First-principles data

ordered Sr2SnSb1.5P0.5 in Cm, no. 8
functional: HSE
crystallographic density Dx: 4.908 g cm⁻³
average nearest-neighbor distance: 2.984 Å
lattice constant a: 21.21 Å
lattice constant b: 4.413 Å
lattice parameter c: 7.115 Å
conventional unit-cell parameter β: 90.24 degrees